intermetallic TiCo3, (0001) surface slab, thickness of about 8 Å, with substitution of the outermost Ti by Ta / DFT (PBEsol) / mean nearest-neighbour (NN) spacing: 2.456 Å / thickness between the outermost atoms: 6.103 Å / substituent–host NN distance in the slab: 2.455 Å
UBN (Cmcm, orthorhombic), (100)-oriented surface, 3.5 Å thick / r2SCAN meta-GGA / mean nearest-neighbour (NN) spacing: 1.769 Å / vertical distance between the film's topmost and bottommost nuclei: 1.682 Å / shortest nearest-neighbor distance: 1.528 Å
Cu2GeSTe2 (Imm2, orthorhombic), (100)-oriented surface, 4.2 Å thick / r2SCAN meta-GGA / mean nearest-neighbour (NN) spacing: 2.308 Å / vertical distance between the film's topmost and bottommost nuclei: 2.988 Å / shortest nearest-neighbor distance: 2.165 Å
GdFe2B2 (gadolinium iron boride) (I4/mmm, tetragonal), (100)-oriented surface, 3.6 Å thick / DFT (PBEsol) / mean nearest-neighbour (NN) spacing: 2.017 Å / vertical distance between the film's topmost and bottommost nuclei: 2.769 Å / shortest nearest-neighbor distance: 1.731 Å
intermetallic Ta5Mo (C2/m, monoclinic), (100)-oriented surface, 4.9 Å thick / r2SCAN meta-GGA / mean nearest-neighbour (NN) spacing: 2.689 Å / vertical distance between the film's topmost and bottommost nuclei: 2.822 Å / shortest nearest-neighbor distance: 2.678 Å
SrMgHfPt2 (I-4m2), (100) surface, 8.7 Å film / r2SCAN meta-GGA / mean nearest-neighbour (NN) spacing: 2.731 Å / vertical distance between the film's topmost and bottommost nuclei: 6.713 Å / shortest nearest-neighbor distance: 2.546 Å
PdS (P42/mmc), (101) surface, 12.1 Å film / r2SCAN meta-GGA / mean nearest-neighbour (NN) spacing: 2.295 Å / vertical distance between the film's topmost and bottommost nuclei: 10.44 Å / shortest nearest-neighbor distance: 2.242 Å
UAsS (P4/nmm, tetragonal), (100)-oriented surface, 5.7 Å thick / DFT (PBEsol) / mean nearest-neighbour (NN) spacing: 2.664 Å / vertical distance between the film's topmost and bottommost nuclei: 3.847 Å / shortest nearest-neighbor distance: 2.621 Å
intermetallic Rh3Pt (P4/mmm, tetragonal), (110)-oriented surface, 7.6 Å thick / r2SCAN meta-GGA / mean nearest-neighbour (NN) spacing: 2.642 Å / vertical distance between the film's topmost and bottommost nuclei: 5.680 Å / shortest nearest-neighbor distance: 2.606 Å
Mg3ZnO4 (magnesium zinc oxide) (Cm, monoclinic), (010)-oriented surface, 6.6 Å thick / HSE06 hybrid DFT / mean nearest-neighbour (NN) spacing: 1.907 Å / vertical distance between the film's topmost and bottommost nuclei: 4.941 Å / shortest nearest-neighbor distance: 1.875 Å
Ag2GaBO4 (I-4, tetragonal), (100)-oriented surface, 12.1 Å thick / HSE06 hybrid DFT / mean nearest-neighbour (NN) spacing: 1.711 Å / vertical distance between the film's topmost and bottommost nuclei: 12.28 Å / shortest nearest-neighbor distance: 1.427 Å
L10 CoNi, (110)-oriented surface, 6.9 Å thick / DFT (PBEsol) / mean nearest-neighbour (NN) spacing: 2.365 Å / vertical distance between the film's topmost and bottommost nuclei: 5.046 Å / shortest nearest-neighbor distance: 2.350 Å